NaSrTeI (space group R3m) | HSE06+BSE | refractive index at 589 nm with excitons: 2.441
MgCN2 (space group Pnma) | DFT-r2SCAN | volume: 10.6 Å³/atom
AuZn2Al6 (space group P-62m), on the lattice of NiZn2Al6 | r2SCAN+rVV10 | density of states within about 0.2 eV of the Fermi level: 0.236 states/eV per atom
RhIr2Mg3 (space group P4/mmm) | MACE-MPA-0 (machine-learned potential) | elastic constant C44: 82.28 GPa | Poisson's ratio (Hill average): 0.293 | longitudinal speed of sound in a polycrystal: 4.599 km/s | transverse speed of sound in a polycrystal: 2.490 km/s | elastic Debye temperature: 332.8 K
HfIn3N4 (space group Pm-3m), -0.8% (110) biaxial strain | TPSS | volume: 12.8 Å³/atom
HgGaAlSe4 (space group I-4) | DFT-r2SCAN | density: 5.563 g/cm³ | mean distance to the nearest neighbour: 2.445 Å | lattice constant a: 5.805 Å | lattice constant c: 10.86 Å | mean distance from Se to its 3 nearest neighbours: 2.500 Å
Na2TlPSe4 (space group I-42m), at 6 GPa | AM05 | volume: 23.4 Å³/atom
CaLa2PtAl3Ge2 (space group Amm2) | DFT-PBEsol (remark: without LO-TO splitting) | top optical phonon: 313 cm-1
Sc2SSe2 (space group Immm) | DFT-HSE06 | computed band gap: 1.25 eV
BaCdIn3 (space group I-4m2), ε_[100] = -1%, uniaxial | PET-MAD-S 1.6 (machine-learned potential) | lowest optical phonon at the zone centre (negative if imaginary): 31.39 cm⁻¹
Mg3ZnTe4 (space group P-43m) | DFT-r2SCAN | mean lattice thermal conductivity at 300 K: 11.95 W/(m K) | mean lattice thermal conductivity at 300 K with a single isotope of each element: 12.48 W/(m K)
Sr2AsI (space group R-3m), ε_[1-100] = +3%, uniaxial | DFT-PBEsol | volume: 35.1 Å³/atom
D03 Fe3Ga | WC | net moment: 1.56 μB/atom
Li4TiSnN4 (space group C2/m) | DFT-HSE06 (remark: doubtful: it includes the strain energy of another functional's geometry) | energy of mixing from Li2TiN2 and Li2SnN2 in the P-3m1 structure: 59.22 meV/atom
Nb5In3 (space group Cmmm) | AM05 | density of states within about 0.2 eV of the Fermi level: 0.660 states/eV per atom
ordered Ag2SnSTe1.5Se0.5 (space group P1) | DFT-PBEsol | energy of formation: -0.13 eV/atom
CsCaLaCl6 (space group P312) | r2SCAN+SOC | energy of formation: -2.65 eV/atom
Sr2PdSn3 (space group Cm) | DFT-HSE06 | computed band gap: 0.00 eV
ordered AlP0.6Sb0.4 (space group I-4m2) | vdW-DF-C09 (remark: doubtful) | mean electron mass: 0.25 m_e
ordered Sc0.5Al0.5N (space group P4mm) | LMBJ | computed smallest direct gap: 1.283 eV
ScPdPtSn (space group F-43m) | DFT-HSE06 | elastic constant C44: 66.46 GPa | Poisson's ratio (Hill average): 0.387
Ti2WCu6 (space group P6/mmm) | DFT-PBEsol | energy of formation: -0.02 eV/atom
GeBiTe3 (space group R-3), ε_[1-100] = +3%, uniaxial | DFT (LDA) | computed band gap: 0.18 eV
BaAu2SiTe3Se (space group P1), +1.6% uniaxial strain along [100] | DFT-HSE06 | volume: 33.0 Å³/atom